- HfSnO4 [I41md, tetragonal]: GGA-PBE (remark: without LO-TO splitting) maximum zone-center phonon frequency (no LO-TO splitting) 746 1/cm
- SnSi7 [Pmm2, orthorhombic]: GGA-PBE a-axis length 3.962 Å, lattice constant b 7.935 Å, unit-cell parameter c 5.617 Å, density 2.965 g cm⁻³, average nearest-neighbour interatomic distance 2.395 Å
- 3R-tungsten disulphide, -1.5% equibiaxial strain in (0001): GGA-PBE calculated energy gap 0.93 eV [expt.: unstrained WS2 (3R, R3m): optical gap 2.07 eV]
- NbV2O6 [P-3m1, trigonal]: GGA-PBE net magnetic moment μ 0.33 μB/atom
- Mg3ZnO4 [R3m, rhombohedral], +2% equibiaxial strain in (0001): rigid-ion Morse (force field) volume 9.8 A^3/atom
- Na2FeO4 (sodium ferrate) [Cmcm, orthorhombic], -2.4% equibiaxial strain in (001): GGA-PBEsol highest spin magnetic moment among all atomic sites 1.256 μB
- Tl2HgBiF6 [Fm-3m, cubic]: PET-MAD-S 1.6 (machine-learned potential) (remark: without LO-TO splitting) maximum zone-center phonon frequency (no LO-TO splitting) 454 1/cm
- MoGeSi [Cmmm, orthorhombic]: GGA-PBE volume 14.5 A^3/atom